Simulation summary

[PBE] Li5Mg3 (Cmmm): polycrystalline transverse sound velocity = 3.113 km/s, θD from the mean sound velocity = 379.8 K
[LDA] intermetallic PtCuAl (Imm2): polycrystalline transverse sound velocity = 2.363 km/s, θD from the mean sound velocity = 335.8 K
[PET-OMAD-S (machine-learned potential)] intermetallic PtAu (P4/mmm): polycrystalline transverse sound velocity = 1.281 km/s, θD from the mean sound velocity = 172.4 K
[PBEsol] GaBAsSb (R3m), +1.6% biaxial strain in the (0001) plane: polycrystalline transverse sound velocity = 3.183 km/s, θD from the mean sound velocity = 380.3 K
[PET-OMAD-S (machine-learned potential)] K8TeSe3 (Pm-3m): polycrystalline transverse sound velocity = 1.811 km/s, θD from the mean sound velocity = 178.2 K
[PET-OMAD-S (machine-learned potential)] Cu3Sc2GaO6 (copper scandium gallium oxide) (C2/m): polycrystalline transverse sound velocity = 3.103 km/s, θD from the mean sound velocity = 453.5 K
[PBEsol] intermetallic AgRh3 (Pm-3m): polycrystalline transverse sound velocity = 2.822 km/s, θD from the mean sound velocity = 388.2 K
[PBEsol] NiAl (R-3m): polycrystalline transverse sound velocity = 3.617 km/s, θD from the mean sound velocity = 529.5 K
[PBEsol] Y4As3P (Pm-3m): polycrystalline transverse sound velocity = 3.230 km/s, θD from the mean sound velocity = 372.6 K
[PBEsol] GeSi3 (Fmm2), -1% uniaxial strain along [100]: polycrystalline transverse sound velocity = 3.759 km/s, θD from the mean sound velocity = 447.2 K
[PBEsol] Be2SeS (P-4m2): polycrystalline transverse sound velocity = 4.146 km/s, θD from the mean sound velocity = 547.8 K
[PBEsol] argutite (GeO2), +0.5% isotropic strain within the (001) plane: polycrystalline transverse sound velocity = 4.604 km/s, θD from the mean sound velocity = 718.7 K; vs lab value: unstrained GeO2 (rutile, P42/mnm): transverse speed of sound = 4.902 km/s (293 K, Hill average of single-crystal elastic constants, ultrasonic pulse); unstrained GeO2 (tetragonal, P42/mnm): Debye temperature = 870 K
[SevenNet-l3i5 (machine-learned potential)] PdPt3 (Pm-3m): polycrystalline transverse sound velocity = 1.789 km/s, θD from the mean sound velocity = 240.5 K
[PET-OMAD-S (machine-learned potential)] Sc3PbSe4 (scandium lead selenide) (Pm-3m): polycrystalline transverse sound velocity = 2.219 km/s, θD from the mean sound velocity = 264.0 K
[PBEsol] MgCdO2 (magnesium cadmium oxide) (P4/mmm): polycrystalline transverse sound velocity = 3.415 km/s, θD from the mean sound velocity = 501.6 K
[LDA] Li4IBr3 (Pm-3m): polycrystalline transverse sound velocity = 2.228 km/s, θD from the mean sound velocity = 269.4 K